Formula  Space group  System  Method  Remark  Result
formation of solid TiSi from gaseous TiBr4 and Si3H8 with release of 2 SiBr2(g) and 4 H2(g)  -  -  CCSD(T) with measured sublimation enthalpies and rev-vdW-DF2's formation energy of the solid  -  reaction enthalpy at 298 K 2.25 eV
SiClF3 adsorbed on Co/Si-terminated CoSi(100)  -  -  detailed balance with unit sticking on optB88-vdW//rev-vdW-DF2  the same calculation in rev-vdW-DF2 missed its lab check on binding energies  lg(k_des/s⁻¹) at T = 200 °C 11.5; lg(k_des/s⁻¹) at T = 300 °C 12.2; lg(k_des/s⁻¹) at T = 400 °C 12.6
V  Im-3m, #229  glide on (110) with slip vector 1/2[1-11], stretched by 3% perpendicular to the plane, with the work term for that constant stress included  r²SCAN  -  slip vector magnitude 2.583 Å
wurtzite AlN in which Hf replaces 4.17% of the cations and C replaces 4.17% of the anions  -  zero stress, single Al46Hf2C2N46 SQS, monodomain state  HSE  not checked against measurements  stiffness coefficient C11 391 GPa; stiffness coefficient C12 147 GPa; stiffness coefficient C13 111 GPa; stiffness coefficient C33 351 GPa; stiffness coefficient C44 123 GPa